Calculations on a Ga atom (neighbours O at 1.90, 1.90, 1.92, 1.99 and 2.00 Å; nearest metal Ga at 2.84 Å; 3.65 Å from the defect) at an O vacancy (charge +1; the missing O was bonded to 3 Ga; nearest metals Ga at 1.7 Å, Ga at 2.1 Å, Ga at 2.4 Å, Ga at 2.6 Å and Ga at 3.3 Å) in am-Ga2O3 with r2SCAN meta-GGA (remark: a learned potential made the glass; this form is never the stable one in HSE06) yield a s-projected atomic spin population (PAW sphere) of 0.002 electrons, a p spin population ρ_p inside the atom's PAW sphere of 0.002 electrons and a d contribution to the atomic spin moment inside the PAW sphere of 0.001 electrons.
Calculations on a Ga atom (neighbours O at 1.81, 1.83, 1.89 and 1.93 Å; H at 2.04 Å; nearest metal Zn at 3.13 Å; 2.04 Å from the defect) at interstitial H (charge 0; as H on metal; nearest metals Zn at 1.8 Å, Ga at 2.0 Å, Zn at 2.7 Å, In at 3.1 Å and Ga at 3.1 Å) in a-InGaZnO4 (cooling rate 270 K/ps) with r2SCAN meta-GGA (remark: a learned potential made the glass; the structure isn't a minimum in HSE06; this form is never the stable one in HSE06) yield a s-projected atomic spin population (PAW sphere) of -0.008 electrons, a p spin population ρ_p inside the atom's PAW sphere of -0.004 electrons and a d contribution to the atomic spin moment inside the PAW sphere of 0.012 electrons.
With HSE06 on r2SCAN geometries, we obtain for an O atom (neighbours Ga at 1.84 Å (which has 3 O), Ga at 1.85 Å (4 O), Zn at 1.99 Å (4 O), Zn at 2.47 Å (5 O); 2.96 Å from the defect) at an O vacancy (charge +1; the missing O was bonded to 2 Ga and 1 Zn; nearest metals Ga at 1.6 Å, Ga at 1.9 Å, Zn at 2.2 Å, Zn at 3.0 Å and Zn at 3.4 Å) in amorphous Ga-Zn oxide (Ga:Zn = 1:5) (remark: a learned potential made the glass; the structure isn't a minimum in HSE06; this form is never the stable one in HSE06) a s-projected atomic spin population (PAW sphere) of 0.003 electrons and a p spin population ρ_p inside the atom's PAW sphere of 0.047 electrons.
Calculations on an In atom (neighbours O at 2.08, 2.08, 2.15, 2.18 and 2.23 Å; nearest metal Zn at 3.10 Å; 4.15 Å from the defect) at an O vacancy (charge +1; the missing O was bonded to 2 In and 2 Zn; nearest metals In at 1.7 Å, Zn at 2.2 Å, Zn at 2.5 Å, In at 2.6 Å and Zn at 2.9 Å) in a-In-Zn-O (cation ratio In:Zn = 1:2) with HSE06 on r2SCAN geometries (remark: a learned potential made the glass; it may ionize in a larger cell; this form is never the stable one in HSE06) yield a s-projected atomic spin population (PAW sphere) of 0.002 electrons, a p spin population ρ_p inside the atom's PAW sphere of 0.001 electrons and a d contribution to the atomic spin moment inside the PAW sphere of 0.001 electrons.
Calculations on a Ga atom (neighbours O at 1.82, 1.84 and 1.86 Å; nearest metal Ga at 3.04 Å; 1.7 Å from the defect) at an O vacancy (charge +1; the missing O was bonded to 3 Ga; nearest metals Ga at 1.7 Å, Ga at 1.8 Å, Ga at 1.9 Å, Zn at 3.5 Å and Zn at 3.5 Å) in amorphous In-Ga-Zn oxide (In:Ga:Zn = 1:3:2) with LAK on r2SCAN geometries (remark: a learned potential made the glass; this form is never the stable one in HSE06) yield a s-projected atomic spin population (PAW sphere) of 0.027 electrons, a p spin population ρ_p inside the atom's PAW sphere of 0.041 electrons and a d contribution to the atomic spin moment inside the PAW sphere of 0.013 electrons.
Calculations on a Zn atom (neighbours O at 1.94, 1.98, 2.06 and 2.17 Å; nearest metal Zn at 2.72 Å; 5.45 Å from the defect) at an O vacancy holding one H (charge 0; as H on metal; the missing O was bonded to 1 Ga and 3 Zn; nearest metals Zn at 1.7 Å, Zn at 1.9 Å, Zn at 2.3 Å, Ga at 2.7 Å and Zn at 3.3 Å) in a-Ga-Zn-O (cation ratio Ga:Zn = 1:2) with HSE06 on r2SCAN geometries (remark: a learned potential made the glass; this form is never the stable one in HSE06) yield a s-projected atomic spin population (PAW sphere) of 0.005 electrons, a p spin population ρ_p inside the atom's PAW sphere of 0.004 electrons and a d contribution to the atomic spin moment inside the PAW sphere of 0.001 electrons.
Calculations on an O atom (neighbours Ga at 1.87 Å (which has 5 O), Zn at 1.92 Å (4 O), Zn at 1.95 Å (4 O); 5.95 Å from the defect) at an O vacancy holding one H (charge 0; as H on metal; the missing O was bonded to 2 Ga and 1 Zn; nearest metals Zn at 1.8 Å, Ga at 1.9 Å, Zn at 2.5 Å, Ga at 2.8 Å and Ga at 3.3 Å) in a-Ga-Zn-O (cation ratio Ga:Zn = 1:1) with r2SCAN meta-GGA (remark: a learned potential made the glass; this form is never the stable one in HSE06) yield a s-projected atomic spin population (PAW sphere) of 0.009 electrons and a p spin population ρ_p inside the atom's PAW sphere of 0.063 electrons.
Calculations on a Ga atom (neighbours O at 1.81, 1.86 and 1.87 Å; H at 1.62 Å; nearest metal Ga at 2.95 Å; 1.62 Å from the defect) at an O vacancy holding two H (charge +1; as two H on metals; the missing O was bonded to 3 Ga and 1 Zn; nearest metals Ga at 1.8 Å, Ga at 2.0 Å, Ga at 2.4 Å, Zn at 2.5 Å and Ga at 3.5 Å) in amorphous In-Ga-Zn oxide (In:Ga:Zn = 1:4:1) with r2SCAN meta-GGA (remark: a learned potential made the glass; the structure isn't a minimum in HSE06; this form is never the stable one in HSE06) yield a s-projected atomic spin population (PAW sphere) of 0.001 electrons, a p spin population ρ_p inside the atom's PAW sphere of 0.003 electrons and a d contribution to the atomic spin moment inside the PAW sphere of 0.001 electrons.
Calculations on an In atom (neighbours O at 2.08, 2.11, 2.14, 2.16 and 2.27 Å; nearest metal Ga at 3.04 Å; 2.88 Å from the defect) at interstitial H (charge 0; as H on metal; nearest metals Zn at 1.7 Å, Zn at 2.0 Å, In at 2.9 Å, In at 3.0 Å and In at 3.2 Å) in non-crystalline In–Ga–Zn oxide with [In]:[Ga]:[Zn] = 3:1:1 with HSE06 on r2SCAN geometries (remark: a learned potential made the glass; the structure isn't a minimum in HSE06; this form is never the stable one in HSE06) yield a s-projected atomic spin population (PAW sphere) of -0.002 electrons, a p spin population ρ_p inside the atom's PAW sphere of -0.002 electrons and a d contribution to the atomic spin moment inside the PAW sphere of 0.000 electrons.
Calculations on a Zn atom (neighbours O at 1.92, 1.94 and 1.96 Å; nearest metal Zn at 2.75 Å; 1.72 Å from the defect) at an O vacancy (charge +1; the missing O was bonded to 2 In and 2 Zn; nearest metals Zn at 1.7 Å, In at 2.3 Å, In at 2.8 Å, Zn at 3.1 Å and Ga at 3.1 Å) in non-crystalline In–Ga–Zn oxide with [In]:[Ga]:[Zn] = 1:1:2 with HSE06 on r2SCAN geometries (remark: a learned potential made the glass; it may ionize in a larger cell; this form is never the stable one in HSE06) yield a s-projected atomic spin population (PAW sphere) of 0.043 electrons, a p spin population ρ_p inside the atom's PAW sphere of 0.041 electrons and a d contribution to the atomic spin moment inside the PAW sphere of 0.011 electrons.
Calculations on an In atom (neighbours O at 2.10, 2.12, 2.15, 2.30 and 2.44 Å; nearest metal Ga at 3.16 Å; 4.57 Å from the defect) at an O vacancy (charge +1; the missing O was bonded to 1 In, 1 Ga and 1 Zn; nearest metals Ga at 1.7 Å, In at 1.9 Å, Zn at 2.0 Å, Ga at 3.2 Å and Zn at 3.5 Å) in non-crystalline In–Ga–Zn oxide with [In]:[Ga]:[Zn] = 2:1:1 with LAK on r2SCAN geometries (remark: a learned potential made the glass; this form is never the stable one in HSE06) yield a s-projected atomic spin population (PAW sphere) of 0.005 electrons, a p spin population ρ_p inside the atom's PAW sphere of 0.005 electrons and a d contribution to the atomic spin moment inside the PAW sphere of 0.002 electrons.
Calculations on an O atom (neighbours Ga at 1.85 Å (which has 4 O), Zn at 1.93 Å (4 O), Zn at 1.98 Å (4 O); H at 2.18 Å; 2.18 Å from the defect) at interstitial H (charge 0; as H on metal; nearest metals Zn at 1.8 Å, Zn at 1.8 Å, Ga at 2.9 Å, Ga at 2.9 Å and Zn at 3.2 Å) in amorphous In-Ga-Zn oxide (In:Ga:Zn = 1:3:6) with r2SCAN meta-GGA (remark: a learned potential made the glass; the structure isn't a minimum in HSE06; this form is never the stable one in HSE06) yield a s-projected atomic spin population (PAW sphere) of 0.007 electrons and a p spin population ρ_p inside the atom's PAW sphere of 0.180 electrons.
Calculations on a Zn atom (neighbours O at 1.91, 1.98, 2.29 and 2.30 Å; H at 1.78 Å; nearest metal Ga at 2.87 Å; 1.78 Å from the defect) at an O vacancy holding one H (charge 0; as H on metal; the missing O was bonded to 1 Ga and 2 Zn; nearest metals Ga at 1.8 Å, Zn at 1.9 Å, Zn at 2.1 Å, Zn at 3.2 Å and Zn at 3.2 Å) in non-crystalline In–Ga–Zn oxide with [In]:[Ga]:[Zn] = 1:1:4 with LAK on r2SCAN geometries (remark: a learned potential made the glass; this form is never the stable one in HSE06) yield a s-projected atomic spin population (PAW sphere) of 0.003 electrons, a p spin population ρ_p inside the atom's PAW sphere of 0.008 electrons and a d contribution to the atomic spin moment inside the PAW sphere of 0.005 electrons.
Calculations on an O atom (neighbours Ga at 1.85 Å (which has 4 O), Ga at 1.86 Å (3 O), Zn at 2.02 Å (4 O); 3.07 Å from the defect) at an O vacancy (charge +1; the missing O was bonded to 3 Ga; nearest metals Ga at 1.7 Å, Ga at 2.7 Å, Ga at 3.2 Å, Zn at 3.3 Å and Zn at 3.4 Å) in non-crystalline In–Ga–Zn oxide with [In]:[Ga]:[Zn] = 1:2:1 with LAK on r2SCAN geometries (remark: a learned potential made the glass; this form is never the stable one in HSE06) yield a s-projected atomic spin population (PAW sphere) of 0.007 electrons and a p spin population ρ_p inside the atom's PAW sphere of 0.069 electrons.
With LAK on r2SCAN geometries, we obtain for an In atom (neighbours O at 2.09, 2.12 and 2.13 Å; nearest metal Zn at 2.94 Å; 2.29 Å from the defect) with the most spin in its sphere at an O vacancy holding one H (charge 0; as H on metal; the missing O was bonded to 2 In and 2 Zn; nearest metals Zn at 1.9 Å, Zn at 2.1 Å, In at 2.1 Å, In at 2.3 Å and In at 3.7 Å) in non-crystalline In–Ga–Zn oxide with [In]:[Ga]:[Zn] = 5:1:6 (remark: a learned potential made the glass; this form is never the stable one in HSE06) a s-projected atomic spin population (PAW sphere) of 0.065 electrons, a p spin population ρ_p inside the atom's PAW sphere of 0.066 electrons and a d contribution to the atomic spin moment inside the PAW sphere of 0.001 electrons.
Calculations on a Zn atom (neighbours O at 1.94, 1.95, 1.97 and 2.03 Å; nearest metal Zn at 2.82 Å; 4.09 Å from the defect) at interstitial H (charge 0; as H on metal; nearest metals Zn at 1.7 Å, In at 2.1 Å, Zn at 2.4 Å, Zn at 2.9 Å and In at 3.0 Å) in a-In-Zn-O (cation ratio In:Zn = 1:1) with LAK on r2SCAN geometries (remark: a learned potential made the glass; the structure isn't a minimum in HSE06; this form is never the stable one in HSE06) yield a s-projected atomic spin population (PAW sphere) of 0.000 electrons, a p spin population ρ_p inside the atom's PAW sphere of 0.004 electrons and a d contribution to the atomic spin moment inside the PAW sphere of 0.009 electrons.